First-principles data

| crystal | symmetry | case | method | remark | surface energy [J/m²] | measured |
|---|---|---|---|---|---|---|
| chalcopyrite CaGeN₂(110) surface | - | 7.7 Å film | r2SCAN+D3(BJ) | doubtful: it includes the strain energy of another functional's geometry | 1.7 | - |
| Mg3NiC4 | Immm | (010) surface, 10.8 Å film | SevenNet-0 (machine-learned potential) | - | 0.9 | - |
| Fe2P-type Pt₂Ge(101̄0) surface | - | 17.7 Å film | r2SCAN | doubtful: it includes the strain energy of another functional's geometry | 1.4 | - |
| HfZrO4 | I41/a | (110) surface, 5.4 Å film | MACE-MPA-0 (machine-learned potential) | - | 1.5 | - |
| monoclinic InGaO₃(100) surface | C2/m | 19.0 Å film | PBE | doubtful: it includes the strain energy of another functional's geometry | 0.4 | - |
| BaZrO₃(100) surface | I4/mcm | 11.9 Å film | r2SCAN | - | 1.3 | - |
| Cd₃HgS₂Se₂(010) surface | Cm | 10.8 Å film | PBE+D3 | doubtful: it includes the strain energy of another functional's geometry | 0.4 | - |
| Cs₂PdI₆(100) surface | I4/mmm | 13.3 Å film | r2SCAN | - | 0.1 | - |
| ordered Ga₀.₅Al₀.₅Bi(112̄0) surface | P3m1 | 6.7 Å film | optB88-vdW | - | 0.4 | - |
| Ge₄SiC₃(112̄0) surface | P3m1 | 6.7 Å film | PW91 | doubtful: it includes the strain energy of another functional's geometry | 0.8 | - |
| PdNiGe2 | Pmn21 | (100) surface, 5.2 Å film | MACE-MPA-0 (machine-learned potential) | - | 1.1 | - |
| tetrataenite (NiFe) | - | (110) surface, 10.5 Å film | r2SCAN | doubtful: it includes the strain energy of another functional's geometry | 2.6 | - |
| RuCuAl(110) surface | F4̄3m | 7.9 Å film | PW91 | doubtful: it includes the strain energy of another functional's geometry | 1.3 | - |
| CdHgZn2S4 | Cm | (010) surface, 9.9 Å film | PBE | doubtful: it includes the strain energy of another functional's geometry | 0.3 | - |
| YMnSi(100) surface | P4/nmm | 5.8 Å film | SevenNet-l3i5 (machine-learned potential) | - | 1.7 | - |
| In(100) surface | I4/mmm | 5.0 Å film | rev-vdW-DF2 | - | 0.5 | In (I4/mmm): mean surface energy = 0.674 J/m² (high temperature, near melting point) |